formula, space group, case, theory, result
intermetallic La₅Ru₃Ga₂, I2₁3, "Sn atom occupying a Ga lattice site, 1/8 substitution", HSE06, energy of substitution -0.18 eV
Zr2TiSn, P4/mmm, -, r²SCAN+SOC, "near-Fermi-level density of states (DOS, window half-width ≈ 0.4 eV) 1.198 states/eV per atom"
Rh2Pt, P-3m1, -, WC, "near-Fermi-level density of states (DOS, window half-width ≈ 0.2 eV) 1.591 states/eV per atom; average Fermi velocity 4.124 10⁵ m/s"
Mg2AgInS4, Cm, -, r2SCAN, volume 23.5 Å³ per atom
intermetallic Sr₅CaZn₄, P4/mmm, "(110)-oriented surface, 8.2 Å slab", HSE06, theoretical energy gap 0.00 eV
Cu1 Ga1 O6 Si2, R3, "neutral O monovacancy (next to 1 Cu and 2 Si), relative to the pure elements, supercell of 40 atoms", r2SCAN, energy of formation 4.56 eV
Nb1 S6 Se2 Sn2 V1, Cm, -, HSE06, maximum local spin moment 1.770 μB
C1 N1 P2 Ti4, P-3m1, "(11-20)-oriented surface, 6.3 Å slab", PBEsol, "near-Fermi-level density of states (DOS, window half-width ≈ 0.2 eV) 0.525 states/eV per atom"
intermetallic MnPd₃Al₄, P4/mmm, "(110)-oriented surface, 10.5 Å slab", r2SCAN, net spin moment 0.44 μB/atom
Mg1 S5 Se1 Zn5, Cm, -, HSE06, theoretical largest gap near EF 3.178 eV; theoretical highest occupied to lowest unoccupied eigenvalue gap 3.178 eV
manganese palladium phosphide MnPdP, P-62m, -, PBEsol+DMFT, maximum long-time d-shell magnetic moment in the paramagnetic phase 2.070 μB; instantaneous d-shell moment (maximum over sites) 2.645 μB
Br2 K2 O1 Rb2, I4/mmm, -, r2SCAN, volume 33.2 Å³ per atom
potassium indium bromide K₃InBr₄, I4/mmm, "neutral Br monovacancy (next to 1 In and 5 K), 32-atom simulation cell", LDA, total magnetization of the cell 1 μB; maximum local spin moment 0.476 μB
intermetallic Nb₈Pt, I4/mmm, "(110)-oriented surface, 13.7 Å slab", PBEsol, workfunction 4.61 eV
calcium scandium oxide Ca₂ScO₃, Immm, -, HSE06, theoretical energy gap 0.00 eV
S1 Sb2 Se1 Te1, P1, "neutral Te monovacancy (site 1 of 3), 30-atom simulation cell", PBEsol+D3(BJ), theoretical highest occupied to lowest unoccupied eigenvalue gap 0.167 eV